an As vacancy with added F near the interface of Al2O3 on cation-terminated In0.5Ga0.5As(001), 2.0 Å into the In0.5Ga0.5As from interface 1, the upper cation-terminated (001) face of In0.5Ga0.5As against Al2O3; r²SCAN (remark: one site in one model; includes a wider rearrangement of the stack; not checked against measurements); binding energy (positive if bound) relative to interstitial F 6.6 Å into the In0.5Ga0.5As (Fermi level at the VBM of In0.5Ga0.5As) 1.50 eV; binding energy (positive if bound) relative to interstitial F 6.6 Å into the In0.5Ga0.5As (Fermi level at mid-gap of In0.5Ga0.5As) 1.50 eV; binding energy (positive if bound) relative to interstitial F 6.6 Å into the In0.5Ga0.5As (Fermi level at the CBM of In0.5Ga0.5As) 1.50 eV